crystal  space group  case  method  remark  result
Si-I  -  S–N complex (S_Si–Nᵢ), charge 0, spin 1/2, about Cs symmetry, nucleus: Si with 1 N at 1.77 Å and 3 Si at 2.24 to 2.34 Å, 4.38 Å from the atom with the most spin  HSE06  the cell is far too small for this state  N↑ − N↓ in the atom's Voronoi cell 0.013 electrons; site-projected net spin of s character (PAW sphere) 0.005 electrons; atomic p spin population ρp (PAW sphere) 0.003 electrons
isolated Nb adatom at a close-packed step of the Nb(110) surface  -  -  transition-state theory on PBEsol  the same calculation in r2SCAN+rVV10 missed its lab check on barriers; the prefactor is assumed, and may be tenfold off  push-out rate per path for descending the step at 25 °C 4.7e+07 s⁻¹; push-out rate per path for descending the step at 100 °C 3.7e+08 s⁻¹; push-out rate per path for descending the step at 250 °C 4e+09 s⁻¹; push-out rate per path for descending the step at 400 °C 1.5e+10 s⁻¹
amorphous Ga-Zn-O with Ga:Zn = 2:1  -  metal atom (of those within 4 Å) whose 1s level changes most at interstitial H (charge +1)  r²SCAN ΔSCF  not checked against measurements; a learned potential made the glass; without the cell's charged background, about 0.2 eV higher per unit of positive charge; some sites include a lasting rearrangement of the glass  mean Ga 2p core-level binding-energy shift over 19 Ga sites (relative to the Ga mean in the defect-free film) 0.19 eV; minimum Ga 2p core-level binding-energy shift over 19 Ga sites (relative to the Ga mean in the defect-free film) -0.52 eV; shift in Ga 2p core-electron binding energy (ΔCEBE) from the Ga average of the film without defects, maximum of 19 gallium sites 0.73 eV; average Ga 2p binding energy shift of the 14 Ga atoms coordinated by 4 O, with respect to the Ga average in the defect-free film 0.24 eV; average Ga 2p binding energy shift of the 4 Ga atoms coordinated by 5 O, with respect to the Ga average in the defect-free film 0.22 eV; mean Zn 2p core-level binding-energy shift over 13 Zn sites (relative to the Zn mean in the defect-free film) 0.25 eV
homogeneous gas-phase protolytic reaction between TaH₂Cl₃ and H₂ producing TaH₃Cl₂ and HCl  -  -  transition-state theory with Eckart tunneling on ωB97M-V//ωB97X-D3(BJ)  this method missed its lab check on rates  log10 k_HPL at 100 °C (k in cm³/molecule/s) -29.3; log10 k_HPL at 200 °C (k in cm³/molecule/s) -25.5; log10 k_HPL at 300 °C (k in cm³/molecule/s) -23.0; log10 k_HPL at 400 °C (k in cm³/molecule/s) -21.2
P21/c HfO₂ with 6.25% of the cations replaced by Sc, charge-balanced by O vacancies at 1.56% site concentration  -  coherent with the (001) plane of the polar phase at -1% biaxial strain, in its own most stable orientation, one SQS supercell (Hf₃₀Sc₂O₆₃)  LDA  not checked against measurements  energy referenced to the polar Pca21 film -39.5 meV per formula unit
hexagonal La₂O₃  P-3m1  Y–Zr complex (Y_La–Zr_La), charge 0, spin 1/2, about Cs symmetry, nucleus: Zr with 5 O at 2.06 to 2.13 Å, part of the defect and with the most spin  PBEsol on HSE06 geometries  this charge is never the stable one; the isotropic part lacks core polarization  axial hyperfine parameter b of ⁹¹Zr (defined by A∥ = a + 2b) -6.48 MHz
reaction Rh(MeCp)(chd)* → Rh(MeCp)* + chd* on Rh(211) precovered with 7.3 CO per nm²  -  1.78 nm² cell, chd: 1,3-cyclohexadiene  r²SCAN+rVV10//rev-vdW-DF2  the same calculation in rev-vdW-DF2 missed its lab check on clean surfaces' barriers; the saddle has no imaginary mode on a rigid slab; the layer rearranges into a higher form than its reference, and a lower one may exist; the saddle is mainly another motion than the bond's breaking; the slab's lower magnetic state isn't used; the clean surface's value is doubtful; it binds differently on the clean surface  ΔΔE_TS (covered − clean, each vs. gas phase) 2.22 eV
amorphous Ga-Zn-O with Ga:Zn = 1:1  -  Ga atom (bonded to 4 O; 2.64 Å from the defect) at interstitial H (charge +1; as a hydroxyl; nearest metals Zn at 2.2 Å, Ga at 2.3 Å, Zn at 2.4 Å, Zn at 2.6 Å and Ga at 2.6 Å)  r²SCAN  such values missed their lab check; a learned potential made the glass; the sign means little, as η is near 1  quadrupole interaction constant C_Q of the ⁷¹Ga nucleus 13.0 MHz; asymmetry parameter η of the electric field gradient tensor 0.99
InAlP₂  P-4m2  Ir dopant on an In site  HSE06  -  distance between Ir and its nearest neighbor P in the +2 charge state 2.28 Å; off-center displacement of Ir (charge state +2) 0.02 Å; distance between Ir and its nearest neighbor P in the +1 charge state 2.30 Å; off-center displacement of Ir (charge state +1) 0.02 Å; distance between Ir and its nearest neighbor P in the 0 charge state 2.31 Å; off-center displacement of Ir (charge state 0) 0.03 Å
OH/η2-CuAl(001) (Al/Cu-terminated, b < c < a setting)  -  in-plane cell area 1.23 nm²  rev-vdW-DF2  not checked against measurements  E_f per adsorbate at 0.8 nm⁻² (average, referenced to H₂O(g) and H₂(g)) -1.44 eV
non-crystalline In–Ga–Zn oxide with [In]:[Ga]:[Zn] = 1:2:1  -  H atom (neighbours Ga at 1.53 Å (which has 3 O); nearest O at 2.60 and 2.65 Å) at interstitial H (charge -1; as H on metal; nearest metals Ga at 1.5 Å, Zn at 2.3 Å, Ga at 3.1 Å, Ga at 3.2 Å and Ga at 3.2 Å)  HSE06 on r²SCAN geometries  such values missed their lab check, which had only other elements; a learned potential made the glass; usually not the lowest form at this charge  nuclear quadrupole coupling constant C_Q of ²H 0.081 MHz; asymmetry parameter η of the electric field gradient tensor 0.14
baddeleyite (ZrO₂)  -  La–N complex (La_Zr–N_O), charge +1, spin 1/2, on the O site with 3 Zr at a mean 2.09 Å, about C1 symmetry, nucleus: Zr with 7 O at 2.06 to 2.33 Å, 3.22 Å from the atom with the most spin  HSE06  the isotropic part lacks core polarization  axial hyperfine parameter b of ⁹¹Zr (defined by A∥ = a + 2b) -1.87 MHz
bare wurtzite ZnO(10-10)  -  ordered monolayer of the alcohol C10H5F17O (R-OH → RO* + H*, R = 1H,1H,2H,2H-perfluorodecyl, H* on a surface anion)  optB88-vdW on rev-vdW-DF2 geometries  this kind of calculation missed its lab check; at one density or more, protons moved, so the layer isn't quite the equation's product  surface coverage that minimizes the energy per molecule (out of 1.99, 2.39 and 2.98) 1.99 molecules/nm²
layered hexagonal AlN with Hf donors on 6.25% of the cation sublattice and compensating metal-site vacancies on 2.08% of it, flat layers imposed  -  +3% biaxial strain relative to the wurtzite phase's (0001) plane, one Al₄₄Hf₃N₄₈ SQS cell  PBEsol  not checked against measurements  cell length a 3.242 Å; unit-cell edge c 4.322 Å
the reaction Ni(CH2CHCH2)2* + H* → Ni(CH2CHCH2)* + CH3CHCH2* on Si-terminated NiSi2(111) precovered with 7.8 H per nm²  -  1.15 nm² cell  harmonic transition-state theory on RPBE//rev-vdW-DF2  the layer rearranges into a higher form than its reference, and a lower one may exist; the barrier may be too low, as DFT didn't follow the whole path; DFT didn't follow the whole path; may be too fast, as any rise to the separated fragments isn't counted  log10(kf/s⁻¹) at 200 °C, per site at unit coverages 11.7; log10(kf/s⁻¹) at 300 °C, per site at unit coverages 12.2; log10(kf/s⁻¹) at 400 °C, per site at unit coverages 12.5
α-cristobalite SiO2(101) with 4.9 single silanols per nm²  -  reaction O-Al(NMe2)2* + NH3 → O-Al(NH2)(NMe2)* + HNMe2 (co-reactant's ligand exchange; following O-H* + Al(NMe2)3 → O-Al(NMe2)2* + HNMe2; the grafted Al is bonded to one O and one OH of the surface), 1.63 nm² cell  r²SCAN+rVV10  includes a rearrangement of the surface  change in zero-point energy upon adsorption, before any reaction 0.15 eV
the aqueous cleavage of the Si-N bond of SiF3-N(CH3)SiH3 (a cluster model of SiCN) by OH⁻  -  3 further explicit waters, etchant at 1 mol/L, an alternative to the lowest path found, associative path  LC-ωPBE-D3(BJ)/SMD//B3LYP-D4  this method missed its lab check; ωB97M-V's Si-N barriers are far below those from measured etch rates  ΔG‡(25 °C, largest rise from reactants or any earlier minimum) 52.0 kJ mol⁻¹
W self-diffusion along the Σ9 (221)[1-10] symmetric tilt grain boundary in bcc W  -  -  RPBE  the same calculation in r2SCAN missed its lab check; may depend on the cell's width  energy required to form a W self-interstitial 0.74 eV
cubic SrTiO₃  -  Se dopant on an O site  DD-RSH-CAM  -  (2+/4+) charge transition level above the VBM 2.07 eV; (2+/4+) charge transition level below the CBM 2.20 eV; (0/2+) charge transition level above the VBM 2.13 eV; (0/2+) charge transition level below the CBM 2.14 eV
Al(CH3)2Cl adsorbed on Al/Rh-terminated RhAl(110) precovered with 15.8 Al per nm²  -  1.01 nm² cell  rev-vdW-DF2  this method missed its lab check on clean surfaces  ΔE_ads (negative for stable adsorption) -1.32 eV; weakening of adsorption relative to the clean surface (positive if weaker) 0.30 eV
HfZrO₄  Pc  Al–H complex (Al_Hf–Hᵢ), polar orthorhombic phase, Hf and Zr in alternate (001) planes, charge -1, spin 1/2, about C1 symmetry, nucleus: Zr with 7 O at 2.07 to 2.25 Å, 3.54 Å from the atom with the most spin  r²SCAN on HSE06 geometries  not checked against measurements; this charge is never the stable one  ⁹¹Zr quadrupole coupling constant CQ -26.1 MHz
a single Nb adatom at a B step (with a triangular microfacet) of Ir(111)  -  -  RPBE  -  E(step foot) − E(terrace) -0.754 eV
amorphous In-Zn-O with In:Zn = 5:1  -  In atom (bonded to 6 O; 2.60 Å from the defect) at interstitial H (charge -1; as a hydroxyl; nearest metals Zn at 2.6 Å, In at 2.6 Å, In at 2.7 Å, In at 2.8 Å and In at 2.8 Å)  r²SCAN  not checked against measurements; a learned potential made the glass; it may ionize in a larger cell; metals trap two of the electrons, and in HSE06 such forms are almost never as stable as charge +1; includes a lasting rearrangement of the glass; without the cell's charged background, about 0.2 eV higher per unit of positive charge; with the core hole its sign may differ  ΔEB(In 1s, initial state) with respect to the pristine-film In average -0.11 eV; In 1s binding energy shift in the initial-state approximation, relative to the same atom without the defect 0.26 eV
atomic H adsorbed on Si-terminated IrSi(011) (axes b < a < c) precovered with 10.2 P per nm²  -  in-plane cell area 1.57 nm²  rev-vdW-DF2  this method missed its lab check on clean surfaces; the surface itself rearranges  formation energy relative to H₂(g) -0.14 eV; weakening of adsorption relative to the clean surface (positive if weaker) 0.22 eV